Simulation summary

trigonal Nb10Si7 (P-31m); r2SCAN; average DOS within approximately ±0.4 eV of the Fermi level 0.454 states/eV per atom; modulus of rigidity (Hill average) 115.6 GPa; Hill-averaged Young's modulus 290.3 GPa; elastic modulus C11 377.7 GPa; elastic modulus C12 119.6 GPa; elastic modulus C13 105.0 GPa
Hf4Ta4Ti7Mn (P-43m), on the lattice of Hf4Ta4MnRu7; r2SCAN; average DOS within approximately ±0.4 eV of the Fermi level 1.363 states/eV per atom
rhombohedral CuGa4MnSe8 (R3m), +1.5% (0001) biaxial strain; HSE06; average DOS within approximately ±0.4 eV of the Fermi level 0.138 states/eV per atom; electron spin polarization in an energy window around E_F 93.47 %; largest local spin magnetic moment μ_spin 4.314 μ_B; E(ε) − E(0) 4.008 meV/atom; ⟨σ_∥⟩ (tension positive) 1.976 GPa
PbVO2H (P4/mmm); PBEsol; average DOS within approximately ±0.4 eV of the Fermi level 0.495 states/eV per atom; largest local spin magnetic moment μ_spin 0.921 μ_B